1. tetragonal WO3 (P-42_1m): r²SCAN mean Bader charge (W) 3.19 e, mean Bader charge (O) -1.06 e
2. rhombohedral HgSn2As2 (R-3m): r2SCAN+rVV10 mean Bader charge (Hg) -0.20 e, mean Bader charge (Sn) 0.58 e, mean Bader charge (As) -0.48 e
3. rhombohedral Ba2Rh3IrO12 (R3m): r²SCAN mean Bader charge (Ba) 1.68 e, mean Bader charge (Rh) 1.80 e, mean Bader charge (Ir) 2.31 e, mean Bader charge (O) -0.92 e
4. hexagonal CaMgAg (P-62m): r²SCAN mean Bader charge (Ca) 1.34 e, mean Bader charge (Mg) 1.09 e, mean Bader charge (Ag) -2.43 e
5. La2Pd6As (R-3m): r²SCAN mean Bader charge (La) 1.59 e, mean Bader charge (Pd) -0.48 e, mean Bader charge (As) -0.28 e
6. AuCu3-type ScIn3 (Pm-3m): r²SCAN mean Bader charge (Sc) 1.37 e, mean Bader charge (In) -0.46 e
7. La2Co3RuSi4 (P-4m2): r²SCAN mean Bader charge (La) 1.54 e, mean Bader charge (Co) -0.50 e, mean Bader charge (Ru) -1.27 e, mean Bader charge (Si) -0.08 e
8. tetragonal Ca2Pt4SnSb3 (P-4m2): r²SCAN mean Bader charge (Ca) 1.47 e, mean Bader charge (Pt) -1.14 e, mean Bader charge (Sn) 0.60 e, mean Bader charge (Sb) 0.34 e
9. orthorhombic La2Pd3Al5 (Ibam): r²SCAN mean Bader charge (La) 1.45 e, mean Bader charge (Pd) -2.31 e, mean Bader charge (Al) 0.81 e
10. La2Pd3In5 (Cmc21): r²SCAN mean Bader charge (La) 1.45 e, mean Bader charge (Pd) -1.06 e, mean Bader charge (In) 0.06 e
11. PtCu5 (Cm): r²SCAN mean Bader charge (Pt) -0.59 e, mean Bader charge (Cu) 0.12 e
12. tetragonal BaPd2O3 (I4_1/amd): r²SCAN mean Bader charge (Ba) 1.55 e, mean Bader charge (Pd) 0.81 e, mean Bader charge (O) -1.05 e
13. rhombohedral YNiRh2 (R-3m): r²SCAN mean Bader charge (Y) 1.70 e, mean Bader charge (Ni) -0.19 e, mean Bader charge (Rh) -0.76 e
14. trigonal RbNaFe2I8 (P-3): r2SCAN+U+rVV10 mean Bader charge (Rb) 0.88 e, mean Bader charge (Na) 0.86 e, mean Bader charge (Fe) 1.14 e, mean Bader charge (I) -0.50 e
15. monoclinic Na2Li2PbO4 (C2/m): r²SCAN mean Bader charge (Na) 0.87 e, mean Bader charge (Li) 0.88 e, mean Bader charge (Pb) 2.00 e, mean Bader charge (O) -1.37 e
16. cubic FrBH4 (F-43m): r²SCAN mean Bader charge (Fr) 0.88 e, mean Bader charge (B) 1.79 e, mean Bader charge (H) -0.67 e